Computed values

Y2Au3AgGa4 [P-4m2], neutral Au-on-Ga antisite (site 3 of 3), 30-atom cell, from the pure elements by r²SCAN → E_f 0.70 eV
Au5Ag [Amm2, #38], neutral B interstitial (B(i)), silver-rich, 36 atoms/cell by OFR2 (remark: doubtful: it includes the strain energy of another functional's geometry) → E_f 1.07 eV
Y2ScInO [P4/mmm, #123], neutral Y-on-In antisite defect (Y(In)), 30-site supercell, all Δμ = 0 relative to the elemental phases by MS0 (remark: doubtful: it includes the strain energy of another functional's geometry) → E_f 2.92 eV
Mg2Cd3S3Te2 [Cm], neutral Te vacancy (next to 1 Cd and 3 Mg), 30-atom cell, from the pure elements by GGA-PBEsol → E_f 2.73 eV
ScIrRh6 [Fm-3m], neutral Sc vacancy, 32-atom cell, from the pure elements by GGA-PBEsol → E_f 4.22 eV
YNiGa [Pnma, #62], neutral Ga vacancy (V(Ga)), 24-site supercell, all Δμ = 0 relative to the elemental phases by MACE-MPA-0 (machine-learned potential) → E_f 2.23 eV
Ba4Cu3O6Se [Im-3m, #229], neutral Se-on-Cu antisite defect (Se(Cu)), 28-site supercell, all Δμ = 0 relative to the elemental phases by HSE (remark: doubtful: it includes the strain energy of another functional's geometry) → E_f 0.76 eV
Ti10Al3Sb3 [P-62m, #189], neutral Sb-on-Al antisite defect (Sb(Al)), 32-site supercell, all Δμ = 0 relative to the elemental phases by PET-OMAD-S (machine-learned potential) → E_f -0.78 eV
Hf5Ti2C7 [P-1, #2], neutral C self-interstitial (C(i)), 42-site supercell, all Δμ = 0 relative to the elemental phases by r2SCAN+SOC (remark: doubtful: it includes the strain energy of another functional's geometry) → E_f 2.70 eV
LiBa3Ru2O9 [P-3m1, #164], neutral Li self-interstitial (Li(i)), 30-site supercell, all Δμ = 0 relative to the elemental phases by AM05 (remark: doubtful: it includes the strain energy of another functional's geometry) → E_f -1.14 eV
SrCu3 [C2/m, #12], neutral Cu vacancy (V(Cu)) (site 4 of 4), strontium-rich, 36 atoms/cell by r2SCAN+SOC (remark: doubtful: it includes the strain energy of another functional's geometry) → E_f 0.81 eV
CaMg2Au2 [P4/mmm], neutral Au-on-Ca antisite, 30-atom cell, from the pure elements by r²SCAN (remark: doubtful: the cell's symmetry or starting geometry may have kept it from a lower structure) → E_f 2.58 eV